Compound & Space group & System & Theory & Remark & Result \\
\hline
gas-phase dissociative electron attachment e⁻ + SbCl3(NHMe2) → SbCl2(NHMe2) + Cl⁻ & - & - & B2GP-PLYP-D3(BJ)//ωB97X-D3(BJ) & not checked against measurements & 0 K thermochemical limit for the reaction -0.04 eV \\
amorphous In-Ga oxide (In:Ga = 1:5) & - & O atom (bonded to 1 In and 2 Ga; 3.89 Å from the defect) at an O vacancy with two H 3.9 and 4.1 Å away (charge 0; as two H on metals; the missing O was bonded to 3 Ga; the metals nearest to the vacant site are Ga at 2.1 Å, Ga at 2.1 Å, Ga at 2.8 Å, Ga at 2.9 Å and Ga at 2.9 Å) & HSE06 on r²SCAN geometries & such values missed their lab check; a learned potential made the glass; includes a lasting rearrangement of the glass & C_Q (e²qQ/h) of ¹⁷O 6.47 MHz \\
alpha-quartz SiO2 & P3221 & Ge on Si's site next to interstitial Na, charge 0, spin 1/2, about C1 symmetry, nucleus: Na with 6 O at 2.19 to 2.41 Å, part of the defect, 2.76 Å from the atom with the most spin & DFT-HSE06 & this charge is never the stable one; the isotropic part lacks core polarization & ²³Na HFC principal value A_i (smallest in magnitude) 1.41 MHz; intermediate-magnitude principal value of the ²³Na hyperfine tensor 1.56 MHz; largest-magnitude principal value of the ²³Na hyperfine tensor 2.76 MHz \\
Ge diffusion along the coincidence interface of Ir(111) with O-terminated α-quartz SiO2(0001) & - & commensurate 13:4 interface supercell, rotated 13.9°, SiO2 strained -0.4%/-0.4% & DFT-PBEsol & the same calculation in r2SCAN missed its lab check; an idealized interface & migration barrier of the Ge_Ir–V_Ir complex in the [-101] direction 2.70 eV; migration barrier of the Ge_Ir–V_Ir complex in the [1-21] direction 2.70 eV \\